Computed values

Crystal	Case	Theory	Calculated Eg [eV]
HfTaSe4	sheet, -2% biaxial strain in its plane	PBE	0.00